Formula; Symmetry; Case; Method; Formation energy [eV/atom]; measured
Cs10Cu9Br6Cl14; Imm2, No. 44; -; r2SCAN; -1.41; -
Zr2Mn3Ni; R-3m, No. 166; -; r2SCAN; -0.25; -
Ho2NiPt6; R-3m, No. 166; -; r2SCAN; -0.93; -
alpha-gallium orthoarsenate; -; -; r2SCAN+rVV10; -1.69; formation enthalpy = -240.6 kcal/mol (298 K)
Cs2Ni3Tl2In5; P6/mmm, No. 191; no spin; r2SCAN; -0.18; -
CaLa2ZrO6; R3; -; r2SCAN; -3.58; -
Cs2ThMoO6; Fm-3m, No. 225; -; r2SCAN; -2.60; -
UVSe3; Pnma, No. 62; -; r2SCAN; -1.41; -
CaIr3B2; P6/mmm, No. 191; -; PBE; -0.57; -
KOH·4H2O; Cm, No. 8; -; optB86b-vdW; -1.11; -
H4P3O2Br7; P1, No. 1; -; r2SCAN+rVV10; -0.57; -
GeSi2O6; P43212, No. 96; -; r2SCAN; -2.58; -
Ac2MgSb4; Pccm, No. 49; -; r2SCAN+rVV10; -0.95; -
TcO(SO4)·H2O; C2, No. 5; -; r2SCAN; -1.34; -
Na5Mn6Pd12O36; Cm, No. 8; -; r2SCAN+U; -1.13; -
Mn2(CO3)(SeO3); Pmn21, No. 31; -; r2SCAN+U; -1.60; -